* Ru(dmpd) adsorbed on Ru(10-15), dmpd: 2,4-dimethylpentadienyl: rev-vdW-DF2 shortest bond from adsorbate Ru to surface Ru 2.46 Å, shortest bond from adsorbate C to surface Ru 2.14 Å, Ru-C bond length within the adsorbate 2.10 Å, longest C-C bond length within the adsorbate 1.52 Å
* RuO4* on RuAl(100) (Al-terminated) with 22.3 Ru per nm² pre-adsorbed, 1.07 nm² cell: rev-vdW-DF2 (remark: the program warned about an electronic state; it may split as it lands; the layer is metastable) shortest bond from adsorbate Ru to surface Ru 2.77 Å, shortest bond from adsorbate O to surface Ru 1.81 Å, Ru-O bond length within the adsorbate 1.96 Å